Formula	Space group	System	Theory	Remark	Result
antipolar o-Hf<sub>0.5</sub>Zr<sub>0.5</sub>O<sub>2</sub> (100) film (Pbca, freestanding, 6 cation layers thick)	-	indexed on a 10.0 × 5.2 × 5.1 Å cell, Hf and Zr in alternate planes, in-plane lattice relaxed, with areas as cut, bare	HSE06 on r2SCAN+rVV10 geometries	not checked against measurements	surface energy (mean of both faces) 1.82 J/m²; energy relative to the bulk monoclinic (P21/c) phase 558.4 meV per cation; energy of the crystal that it was cut from relative to the bulk monoclinic (P21/c) phase 55.4 meV per cation; magnitude of the difference between its faces' vacuum levels 0.00 eV
ZrSi<sub>2</sub>	#63	(010) facet, outer planes as cut: Si2/Zr/Si/Si at depths of 0.0/2.1/2.9/4.5 Å, axes: 3.7 × 14.8 × 3.7 Å	optB88-vdW//rev-vdW-DF2	not checked against measurements	surface energy (at mid-range chemical potentials) 2.07 J/m²
free-standing ZrO<sub>2</sub> slab (parent phase: polar orthorhombic Pca21, orientation: (111), cation layers: 10)	-	P ∥ c, OH⁻(ads) on the P+ face and H⁺(ads) on the P− face, 1 of each per 46 Å² cell	r2SCAN on r2SCAN+rVV10 geometries	not checked against measurements	surface energy (mean of both faces, relative to the crystal and free H2O at 0 K) 0.96 J/m²; energy relative to the bulk monoclinic (P21/c) phase and free H2O at 0 K 187.7 meV per cation; energy of the crystal that it was cut from relative to the bulk monoclinic (P21/c) phase 50.0 meV per cation; energy change from the bare film (per pair of charges put on the faces, taking up H2O, negative if favorable) -2.992 eV
free-standing (010)-cut slab of Pbca TiO<sub>2</sub> (brookite) containing 6 layers of metal atoms	-	indexed with a = 9.2 Å, b = 5.4 Å, c = 5.1 Å, no adsorbates	r2SCAN+rVV10	not checked against measurements	surface energy (mean of both faces) 1.28 J/m²; magnitude of the difference between its faces' vacuum levels 0.00 eV